Formula & Space group & Functional & Net magnetic moment [μB/atom] \\
\hline
Ti5Li4O12 & #15 & DFT (r2SCAN) & 0.00 \\
double perovskite LaNaCs2Cl6 & - & r2SCAN+rVV10 & 0.00 \\